Al-O bond-breaking reaction in wet etching of Al silicate by aqueous HCl (cluster model Al(OH)$_2$(H$_2$O)-OSi(OH)$_3$), 3 additional explicit water molecules, 1 M preassociated etchant, incoming ligand binds to the metal first | DLPNO-CCSD(T)/CBS//B3LYP-D4 plus ωB97M-V/SMD solvation (remark: this method missed its lab check; includes the metal's uptake of water; the metal may hold too few waters; forms with a further bridge, which can be much lower, were left out) | ΔG(separated reactants → reactant complex) at 25 °C -27.3 kJ/mol | ΔG$_{TS1}$ relative to the sum of the isolated reactants (Al–Cl bond making, T = 25 °C) -19.1 kJ/mol | ΔG of the first intermediate (bond unbroken, new non-aqua ligand on the metal) vs. separated reactants at 25 °C -33.3 kJ/mol | Gibbs free energy of the second transition state (H transfer) relative to the separated reactants at 25 °C 10.7 kJ/mol | free energy of intermediate 2, with the bond unbroken and a new non-aqua ligand on the metal centre, relative to the isolated reactants at 25 °C 2.9 kJ/mol | G$_{rel}$ of the 3rd TS (Al-O bond-breaking step, T = 25 °C, zero at isolated reactants) 15.4 kJ/mol
aqueous cleavage of the Si-H bond of SiH(SiH3)2-H (a cluster model of silicon) by water (helped by ethylenediamine), 3 additional explicit water molecules, 1 M etchant, associative mechanism | ωB97M-V/C-PCM//B3LYP-D4 (remark: this method missed its lab check) | ΔG(separated reactants → reactant complex) at 25 °C 34.6 kJ/mol | ΔG$_{TS1}$ relative to the sum of the isolated reactants (Si–O bond making, T = 25 °C) 64.7 kJ/mol | ΔG$_{IM}$ relative to the sum of the isolated reactants (adduct intermediate, T = 25 °C) 56.2 kJ/mol | Gibbs energy change from the separated reactants to transition state 2 (Si–H bond scission accompanied by hydrogen transfer) at 25 °C 83.8 kJ/mol | ΔG of the product complex vs. separated reactants (25 °C) -32.8 kJ/mol
the aqueous cleavage of the Si-N bond of Si(OH)3-NH2 (a cluster model of silicon nitride) by OH⁻ with N(CH3)4⁺, 3 further explicit waters, etchant at 1 mol/L, its parts already together, associative path | ωB97M-V/C-PCM//B3LYP-D4 (remark: this method missed its lab check) | ΔG(separated reactants → reactant complex) at 25 °C -20.7 kJ/mol | ΔG$_{TS1}$ relative to the sum of the isolated reactants (Si–O bond making, T = 25 °C) 41.1 kJ/mol | relative free energy ΔG of the adduct IM1 at 25 °C (separated reactants taken as zero) 18.5 kJ/mol | Gibbs free energy of the second transition state (H transfer) relative to the separated reactants at 25 °C 18.9 kJ/mol | relative Gibbs energy of the adduct INT2 (25 °C, separated reactants as zero) 1.6 kJ/mol | free energy of adduct intermediate IM3 with respect to the isolated reactants at 25 °C -8.9 kJ/mol
the aqueous cleavage of the Si-Ge bond of SiH2(GeH3)-GeH3 (a cluster model of SiGe) by NH2O⁻, 3 further explicit waters, etchant at 1 mol/L, associative path | ωB97M-V/SMD//B3LYP-D4 (remark: this method missed its lab check) | ΔG(separated reactants → reactant complex) at 25 °C 23.8 kJ/mol | relative free energy ΔG of the adduct IM1 at 25 °C (separated reactants taken as zero) 5.7 kJ/mol | free energy of the second transition state (Si–Ge bond breaking) relative to the isolated reactants at 25 °C 53.9 kJ/mol | G(INT2) − G(separated reactants) at 25 °C (bond broken, new group on the center) 11.3 kJ/mol | TS3 free energy relative to the reactants at infinite separation (Si-O bond-forming step with H transfer, T = 25 °C) 33.2 kJ/mol | ΔG of the product complex vs. separated reactants (25 °C) -57.6 kJ/mol
HF$_2$⁻ attack on a Si(OH)$_3$-GeH$_3$ cluster representing SiGe with Si–Ge bond rupture in aqueous medium, 3 additional explicit water molecules, 1 M etchant, associative mechanism | ωB97M-V/C-PCM//B3LYP-D4 (remark: this method missed its lab check) | ΔG(separated reactants → reactant complex) at 25 °C 6.9 kJ/mol | Gibbs free energy difference ΔG at 25 °C of transition state 1 (Si-F formation accompanied by H transfer) with respect to the sum of the isolated reactants 43.0 kJ/mol | relative free energy ΔG of the adduct IM1 at 25 °C (separated reactants taken as zero) 21.7 kJ/mol | ΔG‡ of the second TS (Si–Ge scission with H transfer, 25 °C) measured from the separated reactants 36.1 kJ/mol | G(INT2) − G(separated reactants) at 25 °C (bond broken, new group on the center) 15.2 kJ/mol | ΔG of the product complex vs. separated reactants (25 °C) -102.1 kJ/mol
cleavage of the In–O bond by H$_3$PO$_4$ in water for the In(OH)$_2$(H$_2$O)-OIn(OH)$_2$(H$_2$O) cluster model of In$_2$O$_3$, 3 added explicit waters, c(etchant) = 1 mol/L, via initial addition of the new group to the metal | ωB97M-V/C-PCM//B3LYP-D4 (remark: this method missed its lab check; includes the metal's uptake of water; the metal may hold too few waters; forms with a further bridge, which can be much lower, were left out) | ΔG(separated reactants → reactant complex) at 25 °C -80.5 kJ/mol | ΔG$_{TS1}$ relative to the sum of the isolated reactants (In–O bond making, T = 25 °C) -66.4 kJ/mol | ΔG of the first intermediate (bond unbroken, new non-aqua ligand on the metal) vs. separated reactants at 25 °C -72.0 kJ/mol | free energy of intermediate 2, with the bond unbroken and a new non-aqua ligand on the metal centre, relative to the isolated reactants at 25 °C -99.1 kJ/mol | free-energy change at 25 °C on going from the isolated reactants to the third transition state (formation of the In-O bond) -98.2 kJ/mol | ΔG of INT3 vs. separated reactants (bond intact, new ligand other than H2O on the metal, 25 °C) -118.0 kJ/mol
the aqueous cleavage of the Ge-Ge bond of Ge(SiH3)2(OH)-GeH3 (a cluster model of SiGe) by OH⁻, 3 further explicit waters, etchant at 1 mol/L, associative path | PBE0-D3(BJ)/SMD//B3LYP-D4 (remark: this method missed its lab check) | ΔG(separated reactants → reactant complex) at 25 °C 6.6 kJ/mol | Gibbs free energy difference ΔG at 25 °C of transition state 1 (Ge-O formation accompanied by H transfer) with respect to the sum of the isolated reactants 36.3 kJ/mol | relative free energy ΔG of the adduct IM1 at 25 °C (separated reactants taken as zero) 36.1 kJ/mol | free energy of the second transition state (Ge–Ge bond breaking) with respect to the isolated reactants at 25 °C 93.1 kJ/mol | G(INT2) − G(separated reactants) at 25 °C (bond broken, new group on the center) 62.7 kJ/mol | free energy of the H-transfer transition state TS3 relative to the isolated reactants at 25 °C 83.3 kJ/mol
aqueous Ge–H oxidation of Ge, modeled by the cluster GeH(GeH$_3$)$_2$-H, with HO$_2$⁻ as the oxidizing agent, microsolvated by 3 additional waters, 1 mol/L etchant, concerted oxidation | r2SCAN-D4/SMD//B3LYP-D4 (remark: this method missed its lab check) | ΔG(separated reactants → reactant complex) at 25 °C 19.6 kJ/mol | ΔG‡ relative to separated reactants (Ge-O and H-O forming, Ge-H and O-O breaking, 25 °C) 73.7 kJ/mol | ΔG of the product complex vs. separated reactants (25 °C) -335.2 kJ/mol
Si nitride Si-N bond cleavage by HF + H$_3$O⁺ (Si(NH$_2$)$_3$-NH$_2$ cluster, water as solvent), extra explicit H2O: 3, etchant: 1 mol/L, preassociated, mechanism: associative | ωB97M-V/C-PCM//B3LYP-D4 (remark: this method missed its lab check) | ΔG(separated reactants → reactant complex) at 25 °C -48.9 kJ/mol | ΔG$_{TS1}$ relative to the sum of the isolated reactants (Si–O bond making, T = 25 °C) -41.4 kJ/mol | relative free energy ΔG of the adduct IM1 at 25 °C (separated reactants taken as zero) -80.9 kJ/mol | Gibbs free energy of the second transition state (H transfer) relative to the separated reactants at 25 °C -65.0 kJ/mol | relative Gibbs energy of the adduct INT2 (25 °C, separated reactants as zero) -106.6 kJ/mol | ΔG(TS3, 2 H transfers) vs. separated reactants at 25 °C -92.2 kJ/mol
reaction in water of the HF$_2$⁻ anion with the silicon nitride model compound Si(NH$_2$)$_2$F-NHSiH$_3$ to break the Si–N bond, 6 additional explicit water molecules, 1 M etchant, associative mechanism | r2SCAN-D4/SMD//B3LYP-D4 (remark: this method missed its lab check) | ΔG(separated reactants → reactant complex) at 25 °C 20.7 kJ/mol | ΔG$_{TS1}$ relative to the sum of the isolated reactants (Si–F bond making, T = 25 °C) 36.6 kJ/mol | relative free energy ΔG of the adduct IM1 at 25 °C (separated reactants taken as zero) -33.6 kJ/mol | relative Gibbs energy of the adduct INT2 (25 °C, separated reactants as zero) 13.4 kJ/mol | free energy of the H-transfer transition state TS3 relative to the isolated reactants at 25 °C 13.1 kJ/mol | free energy of adduct intermediate IM3 with respect to the isolated reactants at 25 °C -0.8 kJ/mol
cleavage of the Ga–As bond by H$_3$PO$_4$ in water for the Ga(OH)$_2$(H$_2$O)-AsH$_2$ cluster model of GaAs, 3 added explicit waters, c(etchant) = 1 mol/L, via initial addition of the new group to the metal | ωB97M-V/C-PCM//B3LYP-D4 (remark: this method missed its lab check; includes the metal's uptake of water; the metal may hold too few waters) | ΔG(separated reactants → reactant complex) at 25 °C -17.9 kJ/mol | ΔG$_{TS1}$ relative to the sum of the isolated reactants (Ga–O bond making, T = 25 °C) 9.2 kJ/mol | ΔG of the first intermediate (bond unbroken, new non-aqua ligand on the metal) vs. separated reactants at 25 °C -45.7 kJ/mol | Gibbs energy ΔG at 25 °C of transition state 2 (2 hydrogen transfers) referenced to infinitely separated reactants 36.2 kJ/mol | free energy of intermediate 2, with the bond unbroken and a new non-aqua ligand on the metal centre, relative to the isolated reactants at 25 °C 33.6 kJ/mol | ΔG of the product complex vs. separated reactants (25 °C) -22.1 kJ/mol
Si–O cleavage reaction Si(OH)$_3$–OAl(OH)$_2$(H$_2$O) + F⁻ in water (aluminum silicate cluster model), 3 additional explicit water molecules, 1 M etchant, associative mechanism | ωB97M-V/SMD//B3LYP-D4 (remark: this method missed its lab check; includes the metal's uptake of water; the metal may hold too few waters; forms with a further bridge, which can be much lower, were left out) | ΔG(separated reactants → reactant complex) at 25 °C -15.9 kJ/mol | ΔG$_{TS1}$ relative to the sum of the isolated reactants (Si–F bond making, T = 25 °C) 48.0 kJ/mol | ΔG$_{IM}$ relative to the sum of the isolated reactants (adduct intermediate, T = 25 °C) 5.6 kJ/mol | free energy of the second transition state (Si–O bond breaking) relative to the isolated reactants at 25 °C 11.6 kJ/mol | ΔG of the product complex vs. separated reactants (25 °C) -10.1 kJ/mol